Calculated properties

compound & case & method & remark & areal density of contacts from the film's N to the electrode's Rh [per nm²] & shortest length of contacts from the film's N to the electrode's Rh [Å] & mean length of contacts from the film's N to the electrode's Rh [Å] & areal density of contacts from the film's Al to the electrode's Rh [per nm²] & shortest length of contacts from the film's Al to the electrode's Rh [Å] & mean length of contacts from the film's Al to the electrode's Rh [Å] \\
\hline
a shorted capacitor of wurtzite AlN (0001) between Rh(001) electrodes & 8 cation planes thick, fcc Rh strained to fit the film, abrupt single-domain model, at the interface that the polarization points away from & r2SCAN+rVV10 & not checked against measurements & 14.4 & 2.06 & 2.17 & 19.2 & 2.75 & 2.92 \\